DFT results

| formula | space group | functional | remark | magnetic moment [μ_B/atom] |
|---|---|---|---|---|
| Ga2TaSe5 | Pc | r2SCAN+rVV10 | - | 0.0 |
| Fe9O10 | P-1 | r2SCAN+U | - | 0.3 |
| AlZrMoS5 | C2/m | r2SCAN+rVV10 | - | 0.0 |
| BaCu3Ga5 | R-3m | r2SCAN meta-GGA | - | 0.0 |
| MgCd3S4 | I-42m | r2SCAN meta-GGA | - | 0.0 |
| MgPdV2O6 | P1 | r2SCAN+U | - | 0.2 |
| SnS(P2S6) | P1 | r2SCAN+rVV10 | - | 0.0 |
| CoMnFeCrN4 | I-4 | r2SCAN meta-GGA | - | 0.2 |
| Hf5TaAs3 | Pnnm | r2SCAN meta-GGA | - | 0.0 |
| TiRuTeO7 | P2_1 | r2SCAN+rVV10 | - | 0.0 |
| BiV5O10 | P1 | r2SCAN+U | - | 0.4 |
| CuGa2 | Fm-3m | r2SCAN meta-GGA | - | 0.0 |
| NiZnAsBr | P3m1 | r2SCAN+rVV10 | - | 0.0 |
| MoSeF7 | P1 | r2SCAN+U+rVV10 | - | 0.0 |
| Hf2FeAl3 | Pmna | r2SCAN meta-GGA | - | 0.0 |
| Cu2MgSiTe4 | I-42m | r2SCAN+rVV10 | - | 0.0 |
| MnCuAl | Imma | r2SCAN meta-GGA | - | 0.0 |
| Nb2MoTe4 | Cm | r2SCAN+rVV10 | the magnetic order is undecided | 0.0 |
| Ti2GeO2 | C2/m | r2SCAN meta-GGA | the magnetic order is undecided | 0.1 |
| YCuO3 | R-3c | r2SCAN+U | - | 0.0 |
| wolframite-type indium vanadate | - | r2SCAN meta-GGA | - | 0.0 |
| CNCl | Pmmn | r2SCAN+rVV10 | - | 0.0 |
| B3AsP2 | Imm2 | r2SCAN+rVV10 | - | 0.0 |
| Hf2Nb2Fe7Rh | R3m | r2SCAN meta-GGA | - | 0.0 |
| Be7B2C3 | R3m | r2SCANh | - | 0.0 |
| TlYNbO2 | P1 | r2SCAN meta-GGA | - | 0.0 |
| CrAuAl2 | Fm-3m | r2SCAN meta-GGA | - | 1.0 |
| YAG | Pm | r2SCAN meta-GGA | - | 0.0 |
| Ba2Si(BF4)2F6 | P1 | r2SCAN meta-GGA | - | 0.0 |
| LiB2H7 | P4_122 | r2SCAN meta-GGA | - | 0.0 |
| TiSi2O5 | C2/m | r2SCAN+U | - | 0.0 |
| Ag2CoAlF7 | C2/c | r2SCAN+U | - | 0.0 |